Simulation summary

Q: What does r²SCAN give for La$_2$Ni$_4$AuSi$_3$ (No. 115)?
A: The interband ε2 (3 eV) is 9.7 and the interband ε2 (5 eV) is 8.3.